SrNi2In2 intermetallic (C2/m, no. 12) / r²SCAN / ΔH_f: -0.29 eV atom⁻¹
SrCaHgP2 (strontium calcium mercury phosphide) (Cmc2_1, no. 36) / MACE-MPA-0 (machine-learned potential) / ΔH_f: -0.85 eV atom⁻¹
HgTl (Pm-3m) / HSE (remark: doubtful: it includes the strain energy of another functional's geometry) / ΔH_f: -0.02 eV atom⁻¹
Ge3Pb5 (Fmm2, no. 42) / OFR2 (remark: doubtful: it includes the strain energy of another functional's geometry) / ΔH_f: 0.25 eV atom⁻¹